Calculated properties

With HSE06, we obtain for the Sc5S2(001) surface [C2/c] (12.4 Å slab) (remark: doubtful: it includes the strain energy of another functional's geometry) a surface energy σ of 1.30 J/m².
With PBEsol, we obtain for Cl substituting for Br in Cs2TlTiBr6 [I4/mmm] (1 in 18) a lattice constant a of 7.989 Å, a cell parameter along the c axis of 11.19 Å, a ⟨dNN⟩ at the dopant site of 2.360 Å and a relative change in volume per atom of -0.678 %.
Calculations on Al2LaBaGe2 [P-3m1] with PET-OMAD-S (machine-learned potential) (remark: without LO-TO splitting) yield a highest optical phonon frequency at Γ of 334 cm⁻¹.
Calculations on a Pb-for-Ru substitution (Pb_{Ru}) in B2 AlRu [Pm-3m] (1 out of 16) with PBEsol yield an electronic DOS in a window of about ±0.4 eV centered on the Fermi energy of 0.635 states/eV per atom.
With HSE06, we obtain for Si substituting for C (site 2 of 2) in Lu4B3C4 [P2/m] (1 in 16) (remark: doubtful: the cells may differ in a second way, such as a distortion that only some of them made, so their differences needn't come from the stated change) an electronic DOS in a window of about ±0.4 eV centered on the Fermi energy of 0.135 states/eV per atom.
Calculations on a neutral vacancy on the P sublattice (V_{P}) (site 1 of 3) in Al2PAs [C2] (periodic cell with 36 atoms) with HSE06 (remark: doubtful: a hybrid seldom loses a moment, so this one has probably kept a false state from its start) yield a calculated largest gap near EF of 1.141 eV, a calculated energy of the lowest unoccupied state relative to the highest occupied state of 0.000 eV, a M_tot per cell of 0.000 μ_B and a maximum spin magnetic moment on a single atom of 0.000 μ_B.
Calculations on Ag3ScAsPO8 [Cm] with WC (remark: doubtful: it includes the strain energy of another functional's geometry) yield a ΔEf of -1.53 eV per atom.
With r²SCAN, we obtain for Ni2Pt2WMoMn2 [Fmmm] (remark: doubtful) an electronic DOS in a window of about ±0.4 eV centered on the Fermi energy of 0.688 states/eV per atom, a near-EF spin polarization of -11.43 % and a maximum spin magnetic moment on a single atom of 2.720 μ_B.
With r²SCAN+D4, we obtain for the HgCaSrP2(100) surface [Cmc21] (8.5 Å slab) a CBM depth below vacuum of 2.97 eV.
With HSE06, we obtain for SrCo2C2 [I4/mmm] an electronic DOS in a window of about ±0.4 eV centered on the Fermi energy of 0.164 states/eV per atom.
Calculations on RbNa2Au3Sb2 [R-3m] with HSE06 yield a calculated E_gap of 0.77 eV.
With r²SCAN, we obtain for the BaGeAs(11-20) surface [P-6m2] (4.6 Å slab) an average distance from each atom to its closest neighbor of 2.833 Å, a vertical distance between the film's topmost and bottommost nuclei of 2.606 Å and a shortest interatomic distance of 2.570 Å.
With TASK, we obtain for a Cl-for-O substitution (Cl_{O}) (site 2 of 2) in YK3B2O6 [Pnnm] (1 out of 24) a M_tot per cell of 1 μ_B and a maximum spin magnetic moment on a single atom of 0.021 μ_B.
With r²SCAN+rVV10, we obtain for a Ga-for-Ge substitution (Ga_{Ge}) (site 3 of 3) in Cu3K2Ge5O14 [P-1] (1 out of 5) a substitution energy E_sub of 0.37 eV.
Calculations on H2Cu3O2F4 [P21/c] with PBEsol+D3(BJ) (remark: not the ground state; doubtful) yield a calculated largest gap near EF of 0.338 eV and a calculated energy of the lowest unoccupied state relative to the highest occupied state of 0.338 eV.
Calculations on H substituting for O in IrO2 [Pa-3] (12.5% H) with SCAN+rVV10 yield an electronic DOS in a window of about ±0.4 eV centered on the Fermi energy of 0.465 states/eV per atom.
Calculations on In2CrSbO8 [Cmmm] with r²SCAN yield a maximum spin magnetic moment on a single atom of 1.077 μ_B.
Calculations on the Ir2Sc4Si(11-20) surface [R-3m] (11.3 Å slab) with vdW-DF-cx yield a calculated E_gap of 0.00 eV.
Calculations on Hf5Sc3N8 [R-3m] with r²SCAN yield a lattice constant a of 6.380 Å and a cell parameter along the c axis of 15.63 Å.
Calculations on CuSbSeTe [C2/m] with r²SCAN+D3(BJ) (remark: doubtful) yield a directional harmonic mean hole mass ⟨1/mh*⟩⁻¹ of 0.464 m_0.
With r²SCAN+D3(BJ), we obtain for ZrS2Br2 [C2/m] a calculated E_gap of 1.70 eV.
With PBEsol+DMFT, we obtain for Ni3Cu4 [R3m] a max. long-lived d moment (PM state) of 0.299 μ_B and a maximum equal-time d-shell moment of 1.025 μ_B.
Calculations on AlGaMn4 [Cmmm] with SevenNet-l3i5 (machine-learned potential) (remark: doubtful: it relaxed to a cell whose proportions differ from the given one's by over 8%) yield a V/N of 12.2 Å3/atom.
With r²SCAN, we obtain for the NaPoSe2(101) surface [I41/amd] (5.3 Å slab) a surface energy σ of 0.30 J/m².
With r²SCAN+SOC, we obtain for the ZnAuMgBa(11-20) surface [R3m] (7.0 Å slab) a work function Φ of 3.02 eV.
Calculations on an As-for-O substitution (As_{O}) (site 1 of 2) in h-TiBaO3 (1 out of 18) with optPBE-vdW (remark: doubtful) yield a M_tot per cell of 0.270 μ_B and a maximum spin magnetic moment on a single atom of 0.082 μ_B.
Calculations on Zr15C10N2O3 [P-1] (distant pair) with r²SCAN yield a shortest N–N distance of 5.477 Å.
Calculations on the Ru3NbGe2(101) surface [P4/mmm] (11.4 Å slab) with r²SCAN yield an average distance from each atom to its closest neighbor of 2.535 Å, a vertical distance between the film's topmost and bottommost nuclei of 10.61 Å and a shortest interatomic distance of 2.437 Å.
With HSE06, we obtain for the Cu2MnMgS4(100) surface [I-42m] (5.3 Å slab) an E_vac − E_VBM of 5.79 eV.
Calculations on a Pt-for-Ni substitution (Pt_{Ni}) in NiCoIr2 [I4/mmm] (1 out of 8) with r²SCAN yield a lattice constant a of 3.787 Å, a cell parameter along the c axis of 7.203 Å, a mean dopant–neighbour distance over the 12 closest atoms of 2.677 Å and a relative change in volume per atom of 1.224 %.
With LDA, we obtain for ZnAgCuSiS4 [Pc] (remark: doubtful: it includes the strain energy of another functional's geometry) a mixing enthalpy with respect to Pmn21 Cu2ZnSiS4 and Pmn21 Ag2ZnSiS4 of 6.682 meV per atom.
With HISS+SOC, we obtain for BiSb3S3Te3 [Pm] a calculated smallest valence-to-conduction band gap at the same k-point of 0.463 eV and a directional harmonic mean hole mass ⟨1/mh*⟩⁻¹ of 0.132 m_0.